Osmium at the silicon position (OsSi) in α-quartz SiO2 (P3221) (total spin moment of 1 μB in the +1 charge state and 0 μB in the 0 charge state) was studied in DD-r²SCAN (remark: the spin is unsure), where its (+/0) donor level above the valence band equals 4.59 eV and its (+/0) donor level below the conduction band equals 5.99 eV.
Within r²SCAN+rVV10 + SOC, N adatom defect on a suspended 1T-SnS2 monolayer (remark: the same atoms are lower as another defect; such values missed their lab check) is found to have a (2+/+) double donor level above the valence band of -0.26 eV, a (2+/+) double donor level below the conduction band of 2.21 eV, a position of the +2/+1 defect transition level relative to E_vac of -7.37 eV, a (+/0) donor level above the valence band of 0.57 eV, a (+/0) donor level below the conduction band of 1.38 eV and a position of the +1/0 defect transition level relative to E_vac of -6.54 eV.
A missing oxygen atom (VO) in m-ZrO2 (O site with Zr coordination number 3 and average bond distance 2.09 Å, supercell moment 0 μB for charge +2, 1 μB for charge +1) was studied in DD-r²SCAN, where its (2+/+) double donor level above the valence band equals 4.00 eV and its (2+/+) double donor level below the conduction band equals 2.01 eV.
Within G₀W₀@r²SCAN + r²SCAN relaxation energies, interstitial W in Si2ON2 (Cmc21) (remark: a lower state may be missing; spin-orbit coupling matters here, and is left out; less sure for a partly filled d or f shell; an unsure finite-size correction; the host's gap may be too narrow; not converged with the cell's size; not checked against measurements) is found to have a (2−/3−) triple acceptor level above the valence band of 6.21 eV.
Within DD-r²SCAN, a hafnium–oxygen divacancy (VHf–VO) in o-HfO2 (Pca21) (ground-state structure at each charge state q) (remark: a doubtful electronic state; not checked against measurements) is found to have a (2−/3−) triple acceptor level above the valence band of 5.51 eV, a pressure derivative of the (-2/-3) level position above the valence-band maximum of 6 meV/GPa and a pressure coefficient of the energy separation from the (-2/-3) level up to the CBM of 5 meV/GPa.
A tungsten interstitial (W_i) in ordered Hf0.5Zr0.5O2 (Cmmm) was studied in HSE06 (remark: a lower state may be missing; spin-orbit coupling matters here, and is left out; less sure for a partly filled d or f shell; the carriers may be the host's own; a charge may not be stable; the host's gap may be too narrow; this method missed its lab check), where its (2−/4−) transition level above the valence band equals 5.02 eV and its (2−/4−) transition level below the conduction band equals 0.30 eV.
interstitial oxygen in amorphous InGaZnO4 quenched at 270 K/ps (at a site where it rests at charge 0 as a peroxide ion, with O bonded to Ga at 2.05 Å, and O bonded to Zn at 1.98 Å, In at 2.28 Å, In at 2.29 Å) was studied in HSE06 (relaxed in HSE06) (remark: a learned potential made the glass; not checked against measurements, and a related check on crystals missed; one site in one model; includes a lasting rearrangement of the glass), where its (0/2−) transition level above the valence band equals 1.31 eV.
Within r²SCAN with HSE06 band edges, a zinc interstitial (Zn_i) in c-BN (remark: a lower state may be missing; the guest may have taken a host atom's site; not converged with the cell's size; the host's gap may be too narrow) is found to have a (0/−) acceptor level above the valence band of 4.28 eV, a (0/−) acceptor level below the conduction band of 1.51 eV, a (−/2−) double acceptor level above the valence band of 5.15 eV and a (−/2−) double acceptor level below the conduction band of 0.64 eV.
Within HSE06, a missing nitrogen atom (VN) in β-Si3N4 (ground-state structure at each charge state q) (remark: not checked against measurements) is found to have a (+/0) donor level above the valence band of 2.85 eV, a pressure derivative of the (+1/0) level position above the valence-band maximum of 5 meV/GPa and a pressure coefficient of the energy separation from the (+1/0) level up to the CBM of 9 meV/GPa.
Ta_Mo+V_S defect complex in free-standing 2H-MoS2 single layer was studied in r²SCAN+rVV10 (remark: such values missed their lab check), where its (+/0) donor level above the valence band equals -0.26 eV, its (+/0) donor level below the conduction band equals 2.03 eV, its position of the +1/0 defect transition level relative to E_vac equals -6.42 eV, its (0/−) acceptor level above the valence band equals 0.64 eV, its (0/−) acceptor level below the conduction band equals 1.13 eV and its position of the 0/-1 defect transition level relative to E_vac equals -5.52 eV.
Within r²SCAN+rVV10 + SOC, Sb substitutional at the S site of freestanding single-layer 1T-HfS2 (remark: such values missed their lab check) is found to have a (0/−) acceptor level above the valence band of 1.08 eV, a (0/−) acceptor level below the conduction band of 0.49 eV and a position of the 0/-1 defect transition level relative to E_vac of -5.56 eV.
Within HSE06, beryllium at the silicon position (BeSi) in 4H-SiC (ground-state structure at each charge state q) (remark: not checked against measurements) is found to have a (−/2−) double acceptor level above the valence band of 1.18 eV, a pressure derivative of the (-1/-2) level position above the valence-band maximum of -3 meV/GPa and a pressure coefficient of the energy separation from the (-1/-2) level up to the CBM of 5 meV/GPa. Experimentally, SiC (6H, P63mc) has a defect level above the valence band of 0.6 eV (for Be, acceptor, second of two levels, p-type, Hall effect).
Silver at the tantalum position (AgTa) in B-Ta2O5 (C2/c) was studied in DD-RSH-CAM (remark: less sure for a partly filled d or f shell), where its (3+/2+) triple donor level above the valence band equals 1.95 eV, its (3+/2+) triple donor level below the conduction band equals 3.70 eV, its (2+/2−) transition level above the valence band equals 2.11 eV, its (2+/2−) transition level below the conduction band equals 3.54 eV, its (2−/3−) triple acceptor level above the valence band equals 2.29 eV and its (2−/3−) triple acceptor level below the conduction band equals 3.37 eV.
Within dielectric-dependent range-separated hybrid r²SCAN, O_Cl in freestanding 1L ZrNCl (β phase) (remark: such values missed their lab check) is found to have a (2+/+) double donor level above the valence band of 0.58 eV, a (2+/+) double donor level below the conduction band of 3.30 eV, a position of the +2/+1 defect transition level relative to E_vac of -7.38 eV, a (+/−) transition level above the valence band of 1.29 eV, a (+/−) transition level below the conduction band of 2.59 eV and a position of the +1/-1 defect transition level relative to E_vac of -6.67 eV.
Ge on As's site in In3AlAs4 (P-43m) (an ordered alloy) was studied in G₀W₀@r²SCAN + r²SCAN+rVV10 relaxation energies (remark: not converged with the cell's size; spin-orbit coupling matters here, and is left out; not checked against measurements), where its (0/−) acceptor level above the valence band equals 0.16 eV.
Within HSE06, 2H-MoTe2 (monolayer, free-standing), defect: V_Te (remark: the defect holds the carrier little better than the perfect sheet does; such values missed their lab check) is found to have a (−/2−) double acceptor level above the valence band of 1.87 eV, a (−/2−) double acceptor level below the conduction band of -0.30 eV and a position of the -1/-2 defect transition level relative to E_vac of -3.34 eV.